Calculated properties

crystal & system & method & remark & carbon 1s ionisation energy referred to the adsorbate-free surface's vacuum level after calibration against a single measured line [eV] \\
\hline
low-cristobalite SiO$_{2}$ (101) facet terminated by single silanols at 4.9/nm² & C atom (bonded to H, 2 C and Mg; one of 7 alike) of intact adsorbed MgCp2, θ = 0.61 nm⁻² & HSE06 ΔSCF on r2SCAN+rVV10 geometries & its lab check passed, but had no case like this; partly dissociated, with a bond stretched by over 18% & 289.52 \\